Compound, Space group, System, Functional, Remark, Calculated energy band gap [eV], expt.
ordered SrS0.25Se0.75, P2/c, "(010) surface, 8.7 Å film", r2SCAN, -, 2.50, -
Ru5AuGa6, Immm, -, r2SCAN, -, 0.00, -
triiron aluminide, P6_3/mmc, "(0001) surface, 10.3 Å film", MGGAC, -, 0.00, "bulk Fe3Al (Fm-3m): band gap = 0 eV (metallic, no gap)"
ZnPSeS2, C2/m, "two-dimensional crystal, 2 layers", mTASK, -, 3.33, -
AuAg4Sn, Amm2, "(010) surface, 9.2 Å film", HSE06, -, 0.00, -
MoGeSi, P4/nmm, -, HSE06, -, 0.00, -
AlBr3, C2/m, -, HSE06+D3, -, 5.01, -
Ga8Al3, C2/m, -, r2SCAN+SOC, -, 0.00, -
Fe8Si, I4/mmm, "(101) surface, 9.3 Å film", rMS-RPBEl, -, 0.00, -
Eu2O2S, P-3m1, -, HSE06, doubtful, 1.86, -
AuGaSe2, P4_2/m, "(101) surface, 17.6 Å film", EV93, -, 2.25, -
AgZnVO4, I-4, "(100) surface, 5.1 Å film", PBEsol, -, 2.19, -
Ti5O2, C2/c, "(001) surface, 10.7 Å film", HSE06, -, 0.00, -
VZn5Pt3, Imm2, -, HISS, doubtful: the cell isn't fully relaxed, 0.00, -
FePtNi4, P2/m, -, rev-vdW-DF2, -, 0.00, -
Ru2IrSi3, P4/mmm, "(101) surface, 11.2 Å film", mBEEF, -, 0.00, -
Be2SeTe, I-42d, -, HSE03, -, 2.76, -
MgHf4In5, P4/mmm, "(101) surface, 12.2 Å film", r2SCAN, -, 0.00, -
TaWMo2C4, P3m1, "(11-20) surface, 7.3 Å film", vdW-DF-cx, -, 0.00, -
BaMg2FeH8, P-3m1, "(10-10) surface, 11.7 Å film", HSE06, -, 3.56, -
HC2N3, Cmc2_1, "(110) surface, 11.6 Å film", r2SCAN+D3(BJ)-ATM, -, 3.37, -
terbium dodecaboride, Fm-3m, "(001) surface, 7.4 Å film", HSE06, -, 0.00, "bulk TbB12 (UB12 type, Fm-3m): band gap = 0 eV (metallic, no gap)"
Sc5ZrIn4, P4/mmm, "(110) surface, 9.3 Å film", HSE06, -, 0.00, -
CaNi4Si6, I-42m, "(001) surface, 4.2 Å film", PBEsol, -, 0.00, -